DFT results

crystal; symmetry; theory; shear modulus [GPa]; Young's modulus [GPa]
CsAuSn15Te15; P1; r²SCAN; 13; 32